amorphous Ga2O3 (a-Ga2O3), Ga atom (bonded to 4 O at 1.81 to 1.92 Å) (the lower in coupling of 2 such), defect-free, quenched sample 8 by r2SCAN with semicore states (remark: such values missed their lab check; a learned potential made the glass; the sign means little, as η is near 1) => ⁷¹Ga quadrupole coupling constant (C_Q) -19.8 MHz
a-Ga-Zn-O (cation ratio Ga:Zn = 5:1), Ga atom (bonded to 5 O; 3.81 Å from the defect) at an O vacancy with one H 2.4 Å away (charge -1; as H on metal; the missing O was bonded to 3 Ga; the metals nearest to the vacant site are Ga at 1.5 Å, Ga at 1.7 Å, Ga at 2.1 Å, Ga at 3.1 Å and Zn at 3.4 Å) by r2SCAN (remark: such values missed their lab check; a learned potential made the glass; metals trap two of the electrons) => ⁷¹Ga quadrupole coupling constant (C_Q) -19.5 MHz, η_Q 0.49
a-In-Ga-O (cation ratio In:Ga = 2:1), Ga atom (bonded to 4 O; 3.98 Å from the defect) at an O vacancy (charge 0; the missing O was bonded to 4 In; nearest metals In at 1.7 Å, In at 1.9 Å, In at 2.3 Å, In at 2.4 Å and Ga at 3.5 Å) by LAK on r2SCAN geometries (remark: such values missed their lab check; a learned potential made the glass; it may ionize in a larger cell; the sign means little, as η is near 1) => ⁷¹Ga quadrupole coupling constant (C_Q) -21.9 MHz
a-In-Ga-O (cation ratio In:Ga = 1:2), Ga atom (bonded to 4 O; 2.75 Å from the defect) at interstitial H (charge +1; as a hydroxyl; nearest metals Ga at 2.6 Å, Ga at 2.6 Å, Ga at 2.7 Å, Ga at 3.1 Å and In at 3.3 Å) by LAK on r2SCAN geometries (remark: such values missed their lab check; a learned potential made the glass; includes a lasting rearrangement of the glass; the sign means little, as η is near 1) => ⁷¹Ga quadrupole coupling constant (C_Q) -19.9 MHz